Calculated properties

Formula	Space group	System	Method	Remark	Theoretical energy gap [eV]	measured
NaAgSc6I12	#148	-	HSE06	-	0.83	-
Nb14Sn3Bi2	#99	-	r2SCAN+rVV10	-	0.00	-
YBiAsCl3	P-3	-	HSE06	-	1.48	-
ordered HfGe0.375Si0.625O4	#81	-	HSE06	-	6.49	-
Ag47BiS24	#38	-	r2SCANh	-	1.08	-
Sc5Ni3	#193	-	PBEsol	-	0.00	-
ordered Ba0.5Ca0.5H2	#11	-	HSE06	-	3.14	-
Mg13Zn4O17	I4/m	-	HSE06	-	4.71	-
1T-ZrS2	-	-	r2SCAN+D4	-	1.25	band gap = 1.68 eV (C6, indirect)
Be13C5N2	Amm2	-	HSE06	-	1.60	-
CaLaAlGeN4	#4	-	HSE06	-	3.90	-
BaYScO4	#62	-	r2SCAN	-	3.67	-
CuAl2PN4	#62	-	an optimally tuned hybrid with spin-orbit coupling	-	4.37	-
Tl3NbO4	#31	-	HSE06	-	2.99	-
KMgP	#129	start: r²SCAN	GW (G0W0@r2SCAN)	-	2.93	-
Zn6As3Br2Cl	#24	-	HSE06	-	2.21	-
ordered Hf2.5Zr0.5N2	#47	-	r2SCAN	-	0.00	-
Cu2TiTeS2	#164	-	r2SCAN	-	0.00	-
CsBa4Ge3	#140	-	r2SCAN+rVV10	-	0.00	-
La3NdO6	#206	-	HSE06	4f levels left out	4.72	-
ordered Ge0.125Si0.875	#186	-	HSE06	-	0.93	-
W4Al	#87	-	revTPSS	-	0.00	-
Nd6Ge2RuS14	#143	-	r2SCAN	4f levels left out	1.43	-
MgNi2Ga2	#164	-	HSE06	-	0.00	-
Na2W2O7	#64	-	DD-r2SCANH with spin-orbit coupling	-	6.95	-
SbO2F	#15	-	HSE06	-	3.34	-
Ca12PbO13	#87	-	HSE06	-	3.09	-
RbTaNb12O33	#47	-	r2SCAN	-	2.29	-
LaCdAsSe	Pmmn	-	DD-r2SCANH with spin-orbit coupling	-	0.71	-
Li3Ag2AuSc2Ga4O12	#12	-	r2SCAN	-	1.71	-
ZnB2O4	#82	-	HSE06	-	6.94	-
RuOs2Te6	Pbca	-	HSE06	-	0.48	-